Crystal; Symmetry; System; Method; Remark; Result
MoPAs; No. 36; -; WC; -; density of electronic states g(E) within roughly 0.2 eV on either side of the Fermi level 0.180 states/eV per atom
MnHg3Se4; No. 111; -; r2SCAN; -; "cell parameter a 6.099 angstrom; cell parameter along the c axis 6.096 angstrom; crystallographic density Dx 7.123 g/cc; average nearest-neighbour interatomic distance 2.589 angstrom"
MgTl2SiTe4; No. 121; -; r2SCAN; -; harmonic average of the effective mass of holes over crystal directions 0.546 m_e
TaVMn; No. 74; -; PET-OMat-S (machine-learned potential); without LO-TO splitting; top zone-centre optical mode 394 cm⁻¹
BaSr2Mg; P4mm; on the lattice of BaSr2Zn; HSE06; -; theoretical VBM–CBM gap 0.00 eV
AcKSe2; R-3m; -3% biaxial strain in the (0001) plane; PET-MAD-S 1.6 (machine-learned potential); -; V/N 32.6 Å3/atom
SrPtAs2; No. 10; -; PET-OMAD-S (machine-learned potential); -; E_form -0.80 eV per atom
TlHHfF6; No. 1; -; PBEsol; -; theoretical smallest valence-to-conduction band gap at the same k-point 5.795 eV
cubic caesium silver bismuth chloride; -; ε_biax = -1.6% in the (001) plane; rev-vdW-DF2; -; "strain energy per atom 2.933 meV per atom; average in-plane stress (tensile positive) -0.971 GPa"
K2ZnSiTe4; No. 121; -; r2SCAN; -; V/N 32.1 Å3/atom
Ag2WS4; I-42m; on the lattice of Ag2WSe4; HSE06; -; theoretical VBM–CBM gap 2.13 eV
K4Na3AgO4; I-42m; -; WC; -; electron effective mass m* 0.34 m_e